DFT results

[DFT (PBEsol)] elemental ruthenium (space group #194), adsorbed atomic S on the (0001) surface, (1×1) (01-19) vicinal, B-type step with a close-packed triangular microfacet, A/B steps alternating, ⟨w⟩ = 10.5 Å, S in a step fcc-hollow site (1 terrace + 2 step-edge Ru neighbours), S spacing along the step 8.1 Å (remark: not checked against measurements): energy relative to its best terrace site = -0.09 eV